Calculations on Cu$_2$In$_2$SeS$_3$ in C2 with DFT-r2SCAN (remark: doubtful: the gap is so narrow that the bands may be inverted) yield a harmonic mean of the directional hole effective masses of 0.250 m0.